Calculated properties

Compound  Symmetry  Method  Result
AsAuSb  #198  r2SCAN  heat of formation 0.0 eV atom⁻¹
CoCu2Pd3  #123  r2SCAN  heat of formation -0.1 eV atom⁻¹
AgAl3Sc2  #69  r2SCAN  shear modulus G 62.2 GPa; elastic modulus (E) 152 GPa; Poisson's ratio 0.22; mass per unit volume 4.16 g cm⁻³; bulk modulus of elasticity 88.4 GPa; universal elastic anisotropy index 0.20
IrLi8O6  #148  r2SCAN  energy separation to the next valence band of the same spin 0.01 eV
C4H10Cl2NOP  #14  r²SCAN+rVV10 shifted to the HSE06 gap  refractive index at 589 nm for light polarized along b 1.60; n at 589 nm along the indicatrix axis 49° from the crystallographic c axis 1.64; refractive index at 589 nm in a direction 26° from the a axis 1.64
BiCl6InSn  #163  r²SCAN+rVV10  6s orbital population per Bi atom (occupied states) 2.0; band center ε_6s − E_VBM of occupied Bi states -10.29 eV; 6p orbital population per Bi atom (occupied states) 1.8; 5s orbital population per In atom (occupied states) 1.9; band center ε_5s − E_VBM of occupied In states -2.28 eV; 5p orbital population per In atom (occupied states) 0.7
F6FeInV  #5  r²SCAN+U  mean Fe spin moment together with the spin it induces in its surroundings 4 μ_B; mean V spin moment together with the spin it induces in its surroundings 2 μ_B
SrAg4Si2  Cmmm  r2SCAN  ε″ (interband, 3 eV) 7.3; ε″ (interband, 5 eV) 6.1